Calculated properties

Calculations on CdHgZn3S5 (cadmium mercury zinc sulfide) (Pm) with M06-SX (remark: doubtful: it includes the strain energy of another functional's geometry) yield a formation energy referenced to the R3m phases of Hg2Zn3S5 and Cd2Zn3S5 of -0.521 meV per atom.